Calculated properties

Ta₆CN₂ [P312, trigonal] by PET-MAD-S 1.6 (machine-learned potential) => bulk elastic modulus 244 GPa
ordered In₀.₅Al₀.₅P [Cm, monoclinic] by DFT (PBE) => bulk elastic modulus 71 GPa
Ti₂PtNiSi₂ [P2₁/m, monoclinic] by MACE-MPA-0 (machine-learned potential) => bulk elastic modulus 179 GPa
Bi3SbS3Te3 [Cm] by DFT (PBEsol) => bulk elastic modulus 26 GPa
Co2SbAsSe2 [P21] by PET-OMat-S (machine-learned potential) => bulk elastic modulus 117 GPa
Sn₃Ag₄In₅ [Cm, monoclinic] by PET-MAD-S 1.6 (machine-learned potential) => bulk elastic modulus 57 GPa
c-elemental silicon by DFT (PBE) => bulk elastic modulus 89 GPa; vs lab value: bulk modulus = 98 GPa (cubic diamond, 298 K)
ordered Sn₀.₇₅Ge₀.₂₅F₂ [C2, monoclinic] by DFT (PBE) => bulk elastic modulus 8 GPa
Cd2In3GaO8 [R-3m] by MACE-MPA-0+D3(BJ) (machine-learned potential) => bulk elastic modulus 136 GPa
ordered Si₁.₅Ge₀.₅C [Cc, monoclinic] by PET-OMat-S (machine-learned potential) => bulk elastic modulus 146 GPa
CoCu₂ [P3̄m1, trigonal] by MEAM (force field) => bulk elastic modulus 174 GPa
Ni₃RuSi₈ [Pm3̄m, cubic] by PET-OMat-S (machine-learned potential) => bulk elastic modulus 156 GPa
Pt₆GeGa₂ [P6̄, hexagonal] by PET-MAD-S 1.6 (machine-learned potential) => bulk elastic modulus 179 GPa
Si3Ge2Sn [P3m1] by WC => bulk elastic modulus 72 GPa
InAlO3 [R32] by DFT (PBE) => bulk elastic modulus 186 GPa
MnCoB₂ [Pmn2₁, orthorhombic] by SevenNet-0 (machine-learned potential) => bulk elastic modulus 249 GPa
face-centered cubic metallic silver by MACE-MPA-0 (machine-learned potential) => bulk elastic modulus 82 GPa; vs lab value: bulk modulus = 103.6 GPa (single crystal, from (C11+2C12)/3, ultrasonic)
CaMgO₄ [P2₁/c, monoclinic] by DFT (PBEsol) => bulk elastic modulus 113 GPa
HfZrBr₄Cl₄ [P2, monoclinic] by MACE-MPA-0+D3(BJ) (machine-learned potential) => bulk elastic modulus 13 GPa
cubic dimagnesium germanide by WC => bulk elastic modulus 55 GPa; vs lab value: bulk modulus = 54.6 GPa (Voigt average from measured stiffnesses)
HfMoN2 [P-6m2] by PET-OMat-S (machine-learned potential) => bulk elastic modulus 250 GPa
potassium tetrachloridoferrate(III) [P2₁/c, monoclinic] by MACE-MPA-0 (machine-learned potential) => bulk elastic modulus 10 GPa
Sn₄Si₇Ge [Cm, monoclinic] by PET-MAD-S 1.6 (machine-learned potential) => bulk elastic modulus 65 GPa
Ni₂AlAs [Pmc2₁, orthorhombic] by DFT (PBEsol) => bulk elastic modulus 146 GPa